[rev-vdW-DF2//r2SCAN+rVV10] dehydrated amorphous SiO₂ with 1.4 free OH groups per nm² and strained, exposed Si atoms, reaction HfCl4 → HfCl3* + Cl* (opening one of the surface's Si-O bonds), 1.45 nm² cell (remark: r2SCAN+rVV10 missed its lab check on barriers; a higher saddle may lie on the way; one patch of a glass that a learned potential made; the slab has a lower form): ΔE‡ (from the adsorbed state) = 0.40 eV, apparent activation energy relative to the separated reactants = -0.60 eV